Hg3SeTe2 (Imm2, no. 44), substitutional phosphorus on the tellurium site, 1/10 substitution
functional: r2SCAN meta-GGA
a-axis lattice constant: 4.512 Å
unit-cell parameter b: 13.54 Å
cell length c: 6.395 Å
mean dopant–neighbour distance over the 4 closest atoms: 2.472 Å
per-atom volume change ΔV/V_0: -2.572 %

La3AuGa2 (P4/mmm, no. 123), (1 1 0) surface plane, film thickness 7.9 Å
functional: GGA-PBEsol
WF: 3.3 eV

SrCu2Se2 (P-3m1, no. 164)
functional: MACE-MPA-0 (machine-learned potential)
E_f: -0.9 eV/atom

Ru2CoNi (R-3m, no. 166), (11-20) surface plane, film thickness 5.2 Å
functional: r2SCAN meta-GGA
near-Fermi-level density of states (DOS, window half-width ≈ 0.2 eV): 1.287 states/eV per atom
spin polarization near the Fermi level: -9.79 %
largest atomic spin magnetic moment: 2.026 Bohr magnetons

In2Al2PAs3 (P-4m2), Sn substituting for P, 1 in 4
functional: HSE06 hybrid DFT
remark: doubtful: the k-mesh, or the interpolation on it, may be too coarse
calculated largest gap near E_F: 0.591 eV
net μ_spin per cell: 1 Bohr magnetons
largest atomic spin magnetic moment: 0.249 Bohr magnetons

Ti2Ge (I4/mcm, no. 140), (1 0 1) surface plane, film thickness 7.8 Å
functional: r2SCAN meta-GGA
surface energy σ: 2.0 J m⁻²

W6PtNi (P4/mmm, no. 123)
functional: BEEF-vdW
near-Fermi-level density of states (DOS, window half-width ≈ 0.4 eV): 0.821 states/eV per atom

KTlO2 (R-3m, no. 166), substitutional sulfur on the oxygen site, 1/26 substitution
functional: r2SCAN meta-GGA
substitution energy E_sub: 1.7 eV

Ba2SrMg (P4mm, no. 99), (1 1 0) surface plane, film thickness 9.0 Å
functional: r2SCAN meta-GGA
surface energy σ: 0.4 J m⁻²

Pt2Pd5 (C2/m, no. 12), (0 0 1) surface plane, film thickness 18.2 Å
functional: BEEF-vdW
remark: doubtful: it includes the strain energy of another functional's geometry
surface energy σ: 1.6 J m⁻²

ZrAuGa (P6_3mc, no. 186), (11-20) surface plane, film thickness 4.4 Å
functional: AM05
remark: doubtful
near-Fermi-level density of states (DOS, window half-width ≈ 0.2 eV): 0.920 states/eV per atom

CaMn2Bi2 (P-3m1), neutral Mn vacancy, 30-atom cell
functional: HSE06 hybrid DFT
remark: doubtful: the moment doesn't fit the electron count, so bands are partly filled on this k-mesh
calculated largest gap near E_F: 0.430 eV
calculated energy gap between occupied and unoccupied states: 0.000 eV
net μ_spin per cell: 4.502 Bohr magnetons
largest atomic spin magnetic moment: 4.440 Bohr magnetons

ScTaO4 (P2/m, no. 10), 2D sheet, 3-layer-thick film
functional: DFT-LDA
ionization potential (IP): 8.3 eV

AgCu6 (Immm, no. 71), (1 1 0) surface plane, film thickness 6.3 Å
functional: r2SCAN meta-GGA
near-Fermi-level density of states (DOS, window half-width ≈ 0.2 eV): 0.327 states/eV per atom

Zr4SnSe10, substitutional scandium on the zirconium site (site 1 of 2) in a sheet, 6.25% Sc doping
functional: HSE06 hybrid DFT
calculated largest gap near E_F: 0.998 eV
calculated energy gap between occupied and unoccupied states: 0.000 eV

Mg3Y3IrPt2 (P31m), neutral Pt vacancy, 27-atom cell
functional: optB88-vdW
near-Fermi-level density of states (DOS, window half-width ≈ 0.4 eV): 0.709 states/eV per atom